First-principles data

1. Co6BSi2 [P-62m, #189], neutral B_{i}, 27-atom cell, from the pure elements: r2SCAN+rVV10 defect formation enthalpy ΔHf 1.76 eV
2. Ag4Al3 [R3m, #160], neutral Ag_{i}, 28-atom cell, Al-rich: r2SCAN+SOC (remark: doubtful: it includes the strain energy of another functional's geometry) defect formation enthalpy ΔHf 3.77 eV
3. Sc3RhZn8 [Cm, #8], neutral V_{Sc} (next to 3 Rh, 1 Sc and 12 Zn), 36-atom cell, from the pure elements: DFT (LDA) (remark: doubtful: it includes the strain energy of another functional's geometry) defect formation enthalpy ΔHf 4.24 eV
4. V3CoNi2Si3 [P3m1, #156], neutral Si_{Ni} (next to 1 Si and 7 V), 36-atom cell, from the pure elements: DFT-PBEsol defect formation enthalpy ΔHf -1.21 eV
5. In2Al3P2As3 [C2, #5], neutral P_{i}, 30-atom cell, from the pure elements: r2SCAN+D4 defect formation enthalpy ΔHf 2.95 eV
6. KZnB3O6 [P-1, #2], neutral Zn_{i}, 44-atom cell, from the pure elements: DFT-r2SCAN defect formation enthalpy ΔHf 2.42 eV
7. TiCu2Ge [P4/mmm], neutral C interstitial, 32-atom cell, from the pure elements: SevenNet-l3i5 (machine-learned potential) defect formation enthalpy ΔHf 0.61 eV
8. spinel MgIn2Se4, neutral V_{Mg}, 28-atom cell, from the pure elements: MACE-MPA-0 (machine-learned potential) defect formation enthalpy ΔHf 3.07 eV
9. Ba2AuCu [Amm2, #38], neutral V_{Ba} (6-fold site), 24-atom cell, from the pure elements: PET-OMAD-S (machine-learned potential) defect formation enthalpy ΔHf 1.50 eV
10. ScZr3N [Pm-3m], neutral Zr vacancy, 35-atom cell, from the pure elements: r2SCAN+rVV10+SOC (remark: doubtful: it includes the strain energy of another functional's geometry) defect formation enthalpy ΔHf 3.39 eV
11. Al3PAsSb [C2221, #20], neutral Sb_{P}, 24-atom cell, from the pure elements: LAK (remark: doubtful: it includes the strain energy of another functional's geometry) defect formation enthalpy ΔHf 1.61 eV
12. Zr3RuRh2 [P4/mmm, #123], neutral V_{Zr} (next to 8 Rh), 24-atom cell, from the pure elements: WC (remark: doubtful: it includes the strain energy of another functional's geometry) defect formation enthalpy ΔHf 2.88 eV
13. MgPd14In [P4/mmm, #123], neutral V_{Pd} (site 1 of 5), 32-atom cell, from the pure elements: DFT-PBEsol defect formation enthalpy ΔHf 1.58 eV
14. AuAgBiSe3 [P21/m, #11], neutral Au_{Bi}, 24-atom cell, from the pure elements: DFT-PBEsol defect formation enthalpy ΔHf 1.26 eV
15. Sr4Zn3Si [Pmm2, #25], neutral H_{i}, 32-atom cell, from the pure elements: optB88-vdW (remark: doubtful: it includes the strain energy of another functional's geometry) defect formation enthalpy ΔHf -0.79 eV
16. Sn2GeSi [Pm], neutral Sn interstitial, 24-atom cell, from the pure elements: optPBE-vdW (remark: doubtful: it includes the strain energy of another functional's geometry) defect formation enthalpy ΔHf 2.26 eV
17. ScPd14Ag [P4/mmm], neutral Pd vacancy (site 2 of 5), 32-atom cell, from the pure elements: DFT-HSE06 (remark: doubtful: it includes the strain energy of another functional's geometry) defect formation enthalpy ΔHf 1.10 eV
18. ZrNiSi [Pnma, #62], neutral Zr_{Ni}, 24-atom cell, from the pure elements: DFT-HSE06 (remark: doubtful: it includes the strain energy of another functional's geometry) defect formation enthalpy ΔHf 2.73 eV
19. Mg3HgS4 [Cmmm], neutral Hg-on-S antisite (next to 2 Hg and 4 Mg), 32-atom cell, from the pure elements: DFT-HSE06 (remark: doubtful: it includes the strain energy of another functional's geometry) defect formation enthalpy ΔHf 3.47 eV
20. Ag3TeS3 [P21/m, #11], neutral V_{S} (site 1 of 3), 28-atom cell, from the pure elements: DFT-HSE06 (remark: doubtful: it includes the strain energy of another functional's geometry) defect formation enthalpy ΔHf 0.58 eV
21. Ti5O [C2/c], neutral Ti vacancy (site 2 of 3), 36-atom cell, Ti-rich: SevenNet-l3i5 (machine-learned potential) defect formation enthalpy ΔHf 1.48 eV
22. TlHgInCl6 [P312, #149], neutral In_{i}, 27-atom cell, from the pure elements: DFT-r2SCAN defect formation enthalpy ΔHf 0.12 eV
23. Sc2Ga2GeO8 [C2/m], neutral Sc-on-Ga antisite, 26-atom cell, from the pure elements: r2SCAN+D3(BJ)-ATM defect formation enthalpy ΔHf -4.18 eV
24. Sr5Ca2 [C2/m, #12], neutral V_{Ca}, 28-atom cell, Ca-rich: DFT-r2SCAN defect formation enthalpy ΔHf 1.09 eV
25. Ga8As3Sb5 [Amm2, #38], neutral Ga_{As} (site 2 of 2), 32-atom cell, from the pure elements: DFT-HSE06 (remark: doubtful: it includes the strain energy of another functional's geometry) defect formation enthalpy ΔHf 2.15 eV
26. Ti2SiN [P63/mmc, #194], neutral N_{Si}, 32-atom cell, from the pure elements: DFT-r2SCAN defect formation enthalpy ΔHf 0.95 eV
27. LiSc2TaO6 [R3, #146], neutral V_{O} (4-fold site), 70-atom cell, from the pure elements: DFT-r2SCAN defect formation enthalpy ΔHf 6.59 eV
28. Y8As3PS4 [R-3m, #166], neutral As_{S} (site 2 of 2), 32-atom cell, from the pure elements: SevenNet-0 (machine-learned potential) defect formation enthalpy ΔHf 1.15 eV
29. Ba2ScBiO6 [R-3, #148], neutral V_{O}, 30-atom cell, from the pure elements: optPBE-vdW (remark: doubtful: it includes the strain energy of another functional's geometry) defect formation enthalpy ΔHf 2.39 eV
30. SnGe [Cm], neutral Ge vacancy (next to 1 Ge and 3 Sn), 36-atom cell, Sn-rich: SG4 (remark: doubtful: it includes the strain energy of another functional's geometry) defect formation enthalpy ΔHf 1.58 eV
31. Ga7P6As [Cm, #8], neutral As_{P} (site 6 of 6), 28-atom cell, from the pure elements: DFT-r2SCAN defect formation enthalpy ΔHf 0.18 eV
32. GeSi3C3Sn [C2, #5], neutral Sn_{Si} (next to 2 C), 32-atom cell, from the pure elements: DFT-r2SCAN defect formation enthalpy ΔHf 2.23 eV